At the SevenNet-0 (machine-learned potential) level, CsSnCO3F in P-6m2 shows a lowest optical-branch frequency at the BZ center (negative for an imaginary mode) of -266.5 1/cm.